First-principles data

Ru-adsorbed RuAl(110) surface in the CsCl structure, 1 Ru atom per cell (in-plane cell area 101 Å²) was studied in PBEsol + Boltzmann transport (remark: the same calculation in r2SCAN missed its lab check on pure metals), where its surface diffuseness 1 − p (0 = fully specular) equals 0.651, its direction-averaged (ρ − ρ_bulk)·d per surface of a thick film equals 7.08 μΩ cm nm, its one surface's contribution to (ρ − ρ_0)d in a thick film with current along [001] equals 3.90 μΩ cm nm, its one surface's contribution to (ρ − ρ_0)d in a thick film with current along [1-10] equals 10.26 μΩ cm nm, its per-defect diffuse scattering cross section equals 23.3 Å² and its defect contribution to resistivity times film thickness, relative to the clean surface and normalized to 1 defect/nm² equals 2.53 μΩ cm nm.